Simulation summary

formula & system & functional & remark & solute binding energy relative to a substitutional site in bulk Ir, negative if bound [eV] \\
\hline
copper impurity at the CSL Σ9 (221)[1-10] symmetric tilt boundary in fcc iridium & substituting on the most compressed Ir site, one solute atom per 0.89 nm² & r²SCAN & this method missed its lab check & -0.17 \\